Calculated properties

formula, symmetry, case, theory, remark, result
SnSi7C4Ge4, P3m1, "Ga_Si (site 4 of 7), 4.76% Ga-doped", DFT (PBEsol), -, density of states within about 0.4 eV of the Fermi energy 0.123 states/eV per atom
Co2FeAl, Fm-3m, "Ga substituting for Fe, 1 in 8", WC, -, density of states within about 0.4 eV of the Fermi energy 0.453 states/eV per atom; total spin magnetic moment of the cell 34.82 μB; maximum atom-resolved spin moment 2.645 μB
Si3C, Imm2, -, GFN1-xTB (tight binding), -, density of states within about 0.4 eV of the Fermi energy 0.173 states/eV per atom
Na2CuTiS4, P-6m2, "neutral Cu_S (next to 3 Cu), supercell size: 32 atoms", DFT (PBEsol), -, density of states within about 0.4 eV of the Fermi energy 0.479 states/eV per atom
TiNb2Al9, C2/m, -, DFT (PBE), -, density of states within about 0.4 eV of the Fermi energy 0.267 states/eV per atom
NbW3S4Se4, Cm, -, GFN1-xTB (tight binding), -, density of states within about 0.4 eV of the Fermi energy 0.339 states/eV per atom
Ag3AsO4, P-43n, -, DFT (r2SCAN), -, density of states within about 0.4 eV of the Fermi energy 0.054 states/eV per atom
delta-Al3Ni2, P-3m1, -, DFT (PBE), -, density of states within about 0.4 eV of the Fermi energy 0.284 states/eV per atom
In3NAs2, P3m1, "neutral N_As (site 2 of 2), supercell size: 24 atoms", DFT (LDA), -, density of states within about 0.4 eV of the Fermi energy 0.150 states/eV per atom
SeS, P4/mmm, -, r²SCAN+rVV10, -, density of states within about 0.4 eV of the Fermi energy 0.497 states/eV per atom
Ti2GeSi3, P2/c, -, DFT (PBE), -, density of states within about 0.4 eV of the Fermi energy 0.357 states/eV per atom
Mn9AgIr2N3, P-3m1, -, DFT (PBE), doubtful, density of states within about 0.4 eV of the Fermi energy 0.869 states/eV per atom
FeB-type LaSi, Pnma, "neutral V_Si, supercell size: 32 atoms", r²SCAN+D3(BJ)-ATM, -, density of states within about 0.4 eV of the Fermi energy 0.818 states/eV per atom
L10 TiGa, -, "neutral O_i, supercell size: 32 atoms", DFT (PBEsol), -, density of states within about 0.4 eV of the Fermi energy 0.675 states/eV per atom
LaIrCd, P-62m, -, DFT (r2SCAN), -, density of states within about 0.4 eV of the Fermi energy 0.493 states/eV per atom
Pd6Ge2Si, P3, "As_Ge (9-fold site), 1 out of 6", DFT (r2SCAN), -, density of states within about 0.4 eV of the Fermi energy 0.181 states/eV per atom
orthorhombic PdS2, Pbca, -, rVV10, -, density of states within about 0.4 eV of the Fermi energy 0.163 states/eV per atom
Ti2CN, R-3m, "O_C, 1 out of 7", vdW-DF-C09, -, density of states within about 0.4 eV of the Fermi energy 0.312 states/eV per atom
TaWSSe3, Pm, -, r²SCAN+rVV10, -, density of states within about 0.4 eV of the Fermi energy 0.336 states/eV per atom
ScInGa2Se6, P-3m1, -, DFT (r2SCAN), -, density of states within about 0.4 eV of the Fermi energy 0.328 states/eV per atom
WGeSi, I4mm, -, DFT (PBE), -, density of states within about 0.4 eV of the Fermi energy 0.200 states/eV per atom
Ti3AlN4, P-43m, "neutral Ti_Al, supercell size: 32 atoms", DFT (PBEsol), -, density of states within about 0.4 eV of the Fermi energy 0.474 states/eV per atom
Sn5C4Ge, Cm, "neutral V_C (site 4 of 4), supercell size: 30 atoms", r²SCAN+rVV10, -, density of states within about 0.4 eV of the Fermi energy 0.213 states/eV per atom
Pb4C3Ge, P-4m2, -, rev-vdW-DF2, doubtful, density of states within about 0.4 eV of the Fermi energy 0.203 states/eV per atom
AlB2N2P, Imm2, "neutral V_N (next to 4 B), supercell size: 30 atoms", DFT (PBEsol), -, density of states within about 0.4 eV of the Fermi energy 0.209 states/eV per atom
YScFe4, F-43m, -, DFT (PBE), -, density of states within about 0.4 eV of the Fermi energy 0.870 states/eV per atom; degree of spin polarisation around EF -4.83 %; maximum atom-resolved spin moment 1.670 μB
1T-PtSe2, -, "Nb_Pt, doped at 1 in 9, biaxially strained by +1.5% in the (0001) plane", rev-vdW-DF2, -, density of states within about 0.4 eV of the Fermi energy 0.343 states/eV per atom
fluorite-type CoSi2, -, "Ge_Si, 1 out of 16", DFT (PBEsol), -, density of states within about 0.4 eV of the Fermi energy 0.350 states/eV per atom
Rb6PAs, P-6m2, "neutral V_Rb (next to 1 As, 3 P and 7 Rb), supercell size: 24 atoms", DFT (PBE), -, density of states within about 0.4 eV of the Fermi energy 0.363 states/eV per atom
PtBi2, P31m, -, DFT (PBEsol), -, density of states within about 0.4 eV of the Fermi energy 0.420 states/eV per atom
YRu2Si2, I4/mmm, "La_Y, 1 out of 5", DFT (r2SCAN), -, density of states within about 0.4 eV of the Fermi energy 0.460 states/eV per atom
InAlNSb, P3m1, "neutral In_Sb, supercell size: 36 atoms", DFT (r2SCAN), -, density of states within about 0.4 eV of the Fermi energy 0.175 states/eV per atom